Simulation summary

We ran DFT (r2SCAN) on Sr8Ca2La (C2/m) (remark: metallic, and in good metals electrons carry most of the heat) and found that its bulk/shear modulus ratio is 1.99, its P-wave velocity V_P is 2.92 km/s, its shear-wave speed c_s is 1.60 km/s, its Debye sound velocity v_D is 1.79 km/s, its Debye temperature T_D is 142 K and its lower limit of lattice thermal conductivity is 0.24 W/(m K). When tetragonal Co3Ti2 (I4/mmm) is calculated with DFT (r2SCAN), the μ_0M is 0.57 T and the degree of spin polarisation at the Fermi energy is 9 %. We ran DFT (r2SCAN) on monoclinic ZnCd4Ca3O8 (C2/m) and found that its average Ca Bader charge is 1.54 e, its average Cd Bader charge is 1.21 e, its average Zn Bader charge is 1.28 e and its average O Bader charge is -1.34 e. When rhombohedral Ir8MgLa3 (R3m) is calculated with DFT (r2SCAN), the density is 14.8 g/cm^3.